rock-salt PbSe [Fm-3m], interstitial Ru
functional: HSE06
remark: a lower state may be missing; spin-orbit coupling matters here, and is left out; less sure for a partly filled d or f shell; a charge may not be stable; this method missed its lab check
(3+/2+) triple donor level above the valence band: 0.02 eV
(3+/2+) triple donor level below the conduction band: 0.70 eV
(2+/+) double donor level above the valence band: 0.19 eV
(2+/+) double donor level below the conduction band: 0.53 eV

zinc-blende CdTe [F-43m], Os on Cd's site, net spin 1 μB at charge +1 and 2 μB at charge 0
functional: HISS
remark: the spin is unsure; this method missed its lab check
(+/0) donor level above the valence band: 0.89 eV
(+/0) donor level below the conduction band: 0.96 eV

Si2CN4 [Aea2, #41], Ru-on-Si substitution (Ru_Si)
functional: DD-RSH-CAM
remark: less sure for a partly filled d or f shell
(+/0) donor level above the valence band: 1.79 eV
(+/0) donor level below the conduction band: 5.67 eV
(0/−) acceptor level above the valence band: 3.32 eV
(0/−) acceptor level below the conduction band: 4.14 eV

Pb2ZrTiO6 [R3m], Ag on Zr's site
functional: G0W0 from r2SCAN + r2SCAN relaxation energies
remark: less sure for a partly filled d or f shell; the host's gap is unsure; not converged with the cell's size; not checked against measurements
(0/−) acceptor level above the valence band: 0.60 eV
(−/2−) double acceptor level above the valence band: 1.01 eV
(2−/3−) triple acceptor level above the valence band: 1.13 eV

quartz (SiO2) [P3_221, #154], Al-Sn pair (Al_Si–Sn_Si), spin magnetic moments of 1 and 0 μB in charge states 0 and -1, respectively
functional: HSE06
remark: the pair isn't bound at some charges
(0/−) acceptor level above the valence band: 1.54 eV
(0/−) acceptor level below the conduction band: 6.29 eV

ordered Hf0.5Zr0.5O2 [P-1, #2], Fe-on-Hf substitution (Fe_Hf), atomically ordered alloy
functional: DD-RSH-CAM
remark: less sure for a partly filled d or f shell; this method missed its lab check
(0/−) acceptor level above the valence band: 1.53 eV
(0/−) acceptor level below the conduction band: 5.00 eV
(−/2−) double acceptor level above the valence band: 4.46 eV
(−/2−) double acceptor level below the conduction band: 2.07 eV

beta-Si3N4, B interstitial defect (B_i)
functional: r2SCAN with HSE06 band edges
remark: a lower state may be missing; the guest may have taken a host atom's site; an unsure finite-size correction; the host's gap may be too narrow
(3−/4−) transition level above the valence band: 4.95 eV
(3−/4−) transition level below the conduction band: 0.81 eV

4H-SiC [P63mc], interstitial C next to interstitial C, in its lowest form at each charge
functional: HSE06
remark: not checked against measurements
(+/0) donor level above the valence band: 0.70 eV
shift per unit pressure of the (+1/0) defect level measured from the valence band edge, ET − EV: 8 meV/GPa
rate of change with pressure of EC − ET for the (+1/0) level: -6 meV/GPa